Calculated properties

DFT (PBEsol) run on MgZnSe2 [R3m] (remark: without LO-TO splitting) finished: top zone-centre optical mode = 294 cm^-1
DFT (PBEsol) run on MgGd3O [Pm-3m] (remark: not the ground state) finished: lowest optical phonon frequency at Γ (imaginary shown as negative) = 89.55 cm^-1
PET-OMat-S (machine-learned potential) run on Sn3P4 [P-43m] (remark: without LO-TO splitting) finished: top zone-centre optical mode = 308 cm^-1
DFT-LDA run on SnGe3Se2STe [Pm] finished: hole conductivity effective mass (directional harmonic mean) = 0.559 m_0
r2SCAN meta-GGA run on Pb4MgSe2Te3 [R3m] finished: lowest optical phonon frequency at Γ (imaginary shown as negative) = 29.80 cm^-1
DFT-LDA run on pseudocubic Si3P4 [P-43m] finished: formation energy from the elements = -0.14 eV/atom
HSE06 hybrid DFT run on ZrTiZn10 [C2/m] finished: electronic density of states near the Fermi level (within about 0.4 eV) = 0.350 states/eV per atom, VRH shear modulus G = 50.98 GPa, VRH-averaged elastic modulus E = 128.8 GPa, highest Γ-point phonon frequency of the simulation cell = 247.1 cm^-1, ν_VRH = 0.263, longitudinal acoustic velocity (polycrystalline average) = 4.746 km s⁻¹
DFT (PBEsol) run on Ag2ZnSiS2Se2 [Fmm2] finished: aggregate shear-wave velocity V_S = 1.996 km s⁻¹, θ_D^el = 239.7 K